{"compound": "Pd8CuAg5Hg2", "space_group": "C2/m", "method": "r²SCAN", "theoretical electronic band gap [eV]": 0.00}
{"compound": "Li6Sr2HgO6", "space_group": "R-3", "method": "PBEsol", "theoretical electronic band gap [eV]": 1.88}
{"compound": "AuIn3O6", "space_group": "P-1", "method": "r²SCAN", "theoretical electronic band gap [eV]": 1.66}
{"compound": "LiMg15Al2Te18", "space_group": "P-1", "method": "HSE06", "theoretical electronic band gap [eV]": 2.39}
{"compound": "CrSi2O7", "space_group": "C2", "method": "HSE06", "theoretical electronic band gap [eV]": 4.22}
{"compound": "Al2SiSe", "space_group": "I-42d", "method": "HSE06", "theoretical electronic band gap [eV]": 1.78}
{"compound": "Tl3YO6", "space_group": "Ia-3", "method": "HSE06", "theoretical electronic band gap [eV]": 1.54}
{"compound": "ZnNiP2S6", "space_group": "P21/c", "method": "HSE06", "theoretical electronic band gap [eV]": 2.82}
{"compound": "Lu3BiS6", "space_group": "Ia-3", "method": "HSE06", "theoretical electronic band gap [eV]": 2.53}
{"compound": "RbK2VO4", "space_group": "Pnma", "method": "HSE06", "theoretical electronic band gap [eV]": 5.64}
{"compound": "Cu3Ge", "space_group": "I4/mmm", "method": "r²SCAN", "theoretical electronic band gap [eV]": 0.00}
{"compound": "Ag32Cu15Ga2O4(PO4)15", "space_group": "P1", "method": "r²SCAN", "theoretical electronic band gap [eV]": 0.42}
{"compound": "Li31MnO8SCl15", "space_group": "Cm", "method": "HSE06", "theoretical electronic band gap [eV]": 4.33}
{"compound": "Rb2PdH4", "space_group": "P42/mnm", "method": "HSE06", "theoretical electronic band gap [eV]": 4.33}
{"compound": "CeZnV2O8", "space_group": "C2/m", "method": "HSE06", "theoretical electronic band gap [eV]": 3.57}
{"compound": "MgBeSn2As4", "space_group": "I-4", "method": "DD-r2SCANH with spin-orbit coupling", "theoretical electronic band gap [eV]": 1.23}